DFT results

TiN/o-Hf0.5Zr0.5O2/TiN stack in short circuit ((001)-oriented Pca2_1 film, Ti-terminated (111) electrodes), 8 cation planes thick, ordered alloy, rock-salt TiN strained to fit the film, abrupt single-domain model, polarization counted from cubic fluorite, with V in place of all the outermost cations and 1/2 O added for each outermost cation at its top interface, polarized toward the top interface, at the interface that the polarization points toward by r²SCAN+rVV10 (remark: not checked against measurements; the film reconstructed here) -> number of contacts per unit area between film O and electrode Ti atoms 34.1 per nm², minimum d(O–Ti) across the interface (film O, electrode Ti) 2.01 Å, mean interfacial bond length between film O and electrode Ti 2.11 Å, number of contacts per unit area between film V and electrode Ti atoms 21.5 per nm², minimum d(V–Ti) across the interface (film V, electrode Ti) 2.63 Å, mean interfacial bond length between film V and electrode Ti 3.01 Å